DFT results

At the r2SCAN level, Cu3Au-type VPt3 shows a theoretical density of 17.83 g/cm³, an energy relative to competing phases of -22 meV per atom, a cohesive energy per atom of 5.95 eV atom⁻¹ and a total density of states (TDOS) at EF of 0.95 per eV per atom.